[r2SCAN with half a core hole] non-crystalline InGaZnO4, O atom (neighbours Ga at 1.89 Å (which has 4 O), Ga at 2.04 Å (5 O), Zn at 2.08 Å (4 O), Zn at 2.16 Å (4 O); 3.71 Å from the defect) at an O vacancy (charge +2; the missing O was bonded to 1 Ga and 2 Zn; nearest metals Zn at 2.3 Å, Zn at 3.0 Å, Ga at 3.4 Å, Zn at 3.5 Å and Ga at 3.6 Å) (remark: such values missed their lab check; a learned potential made the glass; includes a lasting rearrangement of the glass): defect-induced shift of the same atom's O K-edge onset = -0.12 eV, change in oxygen K-edge X-ray absorption centroid energy from that of the same atom without the defect = -0.05 eV